DFT results

DFT (PBEsol) run on diffusion of the pair of substitutional As and a vacancy on Si sites along the coincidence interface of tetragonal MoSi2(110) with Ta-terminated WC-type TaN(0001), matched at 4:9 surface cells, rotated by 0.1°, TaN strained by 2.8% and 2.5% (remark: the same calculation in r2SCAN missed its lab check; an idealized interface) finished: migration barrier along [1̄11] = 2.02 eV, E_a for in-plane migration perpendicular to [1̄11] = 2.02 eV, lowest-direction migration energy relative to bulk = 1.11 eV, migration barrier in the easiest direction minus the bulk's, plus the segregation energy = -0.16 eV
DFT (PBEsol) run on Ag-doped monoclinic Hf₀.₅Zr₀.₅O₂ (P21/c) with Ag on 6.25% of cation sites and charge-compensating vacancies on 4.69% of O sites, stress-free, one quasi-random Hf15Zr15Ag2O61 cell (remark: not checked against measurements) finished: average high-frequency dielectric constant ε_∞ = 5.13
RPBE on r²SCAN geometries run on Ni₃Si (Pm3̄m), Cu incorporated on the Si sublattice, rich limits set by the pure elements or spontaneous vacancies, ignoring other compounds (remark: not checked against measurements) finished: dissolution energy of Cu from bulk Cu (Ni-rich) = 0.42 eV, dissolution energy of Cu from bulk Cu (Si-rich) = 2.12 eV
r2SCAN meta-GGA run on amorphous oxide of Ga and Zn in the atomic ratio 1:2, Zn atom (bonded to 3 O; 3.28 Å from the defect) at an O vacancy (charge +2; the missing O was bonded to 1 Ga and 3 Zn; nearest metals Zn at 2.3 Å, Zn at 2.8 Å, Zn at 3.3 Å, Zn at 3.3 Å and Zn at 3.6 Å) (remark: not checked against measurements; a learned potential made the glass; includes a lasting rearrangement of the glass; without the cell's charged background, about 0.2 eV higher per unit of positive charge; with the core hole its sign may differ) finished: Zn 1s binding energy shift in the initial-state approximation, relative to the Zn mean in the pristine film = 0.24 eV, initial-state Zn 1s core-level binding energy shift relative to the same atom in the defect-free structure = -0.26 eV
ωB97M-V/C-PCM//B3LYP-D4 run on the aqueous cleavage of the Si-N bond of SiF3-NHSiF3 (a cluster model of silicon nitride) by water (helped by H3PO4), 3 further explicit waters, etchant at 1 mol/L, associative path (remark: this method missed its lab check) finished: Gibbs free energy of the reactant complex relative to the separated reactants at 25 °C = 25.8 kJ/mol, free-energy difference at 25 °C (first intermediate, an adduct, minus separated reactants) = 5.7 kJ/mol, Gibbs free energy of TS2 (Si–O bond formation with H transfer) relative to the separated reactants at 25 °C = 39.1 kJ/mol, Gibbs free energy change from the separated reactants to the second intermediate, an adduct, at 25 °C = 18.2 kJ/mol, TS3 Gibbs energy vs. free reactants (2 H transfers, 25 °C) = 46.3 kJ/mol, G_rel of the 3rd intermediate (adduct, T = 25 °C, zero at isolated reactants) = -9.9 kJ/mol
TASK run on N vacancy near the interface of Si₃N₄ on polar GaN surfaces, 6.0 Å into the GaN from interface 2, the N face, (000-1), of GaN against Si3N4, at a site bonded to 4 Ga (remark: one site in one model; the same calculation in HSE06 missed its lab check) finished: disproportionation energy U_eff for 2 D^q → D^(q+1) + D^(q−1), q = +2 = -0.14 eV, disproportionation energy U_eff for 2 D^q → D^(q+1) + D^(q−1), q = +1 = 2.67 eV, disproportionation energy U_eff for 2 D^q → D^(q+1) + D^(q−1), q = 0 = 0.07 eV
RPBE on rescaled r²SCAN geometries run on Rh (Fm3̄m), brittle cleavage along a (111) sheet of P solutes occupying Rh lattice sites, 4.0 P per nm² or 1 per 4 primitive cells of the plane, neutral cell, cut between atomic planes 2.19 Å apart (remark: not checked against measurements) finished: energy per unit cross-sectional area to cleave into two relaxed surfaces = 2.90 J m⁻²
HSE06 on r²SCAN geometries run on amorphous Ga-Zn oxide (Ga:Zn = 1:5), Zn atom (bonded to 4 O; 3.54 Å from the defect) at an O vacancy holding two H (charge +2; as one H on metal and a hydroxyl; the missing O was bonded to 4 Zn; nearest metals Zn at 1.9 Å, Zn at 2.0 Å, Zn at 2.4 Å, Zn at 2.7 Å and Zn at 3.5 Å) (remark: such values missed their lab check; a learned potential made the glass) finished: ⁶⁷Zn quadrupole coupling C_Q (eQV_zz/h) = 7.7 MHz
ωB97M-V/SMD//B3LYP-D4 run on the aqueous cleavage of the Ge-Ge bond of Ge(OGeH3)3-GeH3 (a cluster model of germanium under its native oxide) by HF, 3 further explicit waters, etchant at 1 mol/L, associative path (remark: this method missed its lab check; ωB97M-V's barriers for Ge and SiGe are far above those from measured etch rates) finished: gas-phase electronic term ΔE‡_gas of the Gibbs energy of activation at 25 °C = 126.9 kJ/mol, continuum solvation correction ΔΔG_solv to the free-energy barrier at 25 °C = -30.9 kJ/mol, ΔZPE term of the free-energy barrier ΔG‡ at 25 °C = 4.6 kJ/mol, thermal contribution to the activation enthalpy (excluding zero-point energy) at 25 °C = -0.9 kJ/mol, entropic component of the activation free energy (−TΔS, 25 °C) = 57.1 kJ/mol
LAK on r²SCAN geometries run on amorphous In-Ga-Zn oxide (In:Ga:Zn = 3:2:1), O atom (bonded to 2 Ga and 1 Zn; 1.86 Å from the defect) at interstitial H (charge +1; as a hydroxyl; nearest metals Zn at 2.4 Å, In at 2.5 Å, Zn at 2.5 Å, Ga at 2.6 Å and Zn at 2.7 Å) (remark: such values missed their lab check; a learned potential made the glass) finished: NQCC C_Q for ¹⁷O = 3.89 MHz
PBEsol on HSE06 geometries run on wurtzite AlN (P63mc), Li on Al's site next to Y on Al's site, charge -1, spin 1/2, about Cs symmetry, nucleus: Al with 4 N at 1.84 to 1.91 Å, 1.84 Å from the atom with the most spin, mean of 2 alike (remark: the isotropic part lacks core polarization) finished: ²⁷Al isotropic hyperfine coupling constant = -17.6 MHz, ²⁷Al anisotropic hyperfine constant b (A∥ = a + 2b) = 0.66 MHz
PBEsol ΔSCF on r²SCAN+rVV10 geometries run on Si(100)-(2×1), with one OH and one H on each dimer, and every OH on the same side of the row, N atom (in a molecule with no bond to the surface; bonded to 3 H; accepting an H bond from O, donating an H bond to O) of intact adsorbed NH3, coverage 0.85 per nm² (remark: the surface is metastable, as it has a lower form) finished: N 1s BE (vs. E_vac of the adsorbate-free surface, one-point calibration to experiment) = 404.12 eV
HSE06 on r²SCAN geometries run on Ia-3 In₂O₃ containing 1.9×10²¹ Pb atoms/cm³ in place of 6.25% of the In atoms, periodic array of neutral dopants, site beside 6 O, at the undoped r2SCAN lattice, site symmetry 2, no spin-orbit coupling (remark: not checked against measurements; another form is close in energy, and other methods may prefer it; unreliable, as the coarse k-mesh may polarize the carriers falsely; its carriers are neither clearly free nor bound) finished: difference in valence band edge energy between spin channels (minority minus majority) = 0.054 eV
rev-vdW-DF2 run on TiBr₄ on C₂H₅-covered, Al-terminated Al₃Ti(110) (C₂H₅ coverage 5.7 nm⁻²), 1.4 nm² cell finished: change in surface work function after adsorption = 0.35 eV, largest harmonic frequency of the adsorbed species = 379 cm^-1
r²SCAN on HSE06 geometries run on diamond (C), complex of an Al substitutional and an Al substitutional, charge +1, spin 1/2, about Cs symmetry, nucleus: C with 3 C at 1.49 to 1.63 Å and 2 Al at 1.79 to 2.26 Å, 4.17 Å from the atom with the most spin finished: Voronoi spin population of the atom = 0.035 electrons
RPBE//rev-vdW-DF2 run on step Ru(acac)2(CO)₂* → Ru(CH₃C(O)CHC(CH₂)O)(acac)(CO)₂* + H* on the (0001) face of ruthenium precovered by 7.5 O atoms per nm², 1.59 nm² cell, acac: acetylacetonate (remark: the reactant is unbound in this method, so this means little) finished: transition-state energy relative to the adsorbed reactant = 0.21 eV